First-principles data

At the PBEsol on HSE06 geometries level, a Mo–N defect pair (Mo_In–N_O) in c-indium oxide (charge +1, spin 1/2, on the In site with 6 O at a mean 2.19 Å, about C1 symmetry, nucleus: In with 6 O at 2.12 to 2.27 Å, 3.4 Å from the atom with the most spin) (remark: not a gapped ground state in this method) shows a quadrupole coupling eQVzz/h of ¹¹⁵In of 105 MHz and a net spin on the atom (in its Voronoi cell) of 0.012 electrons.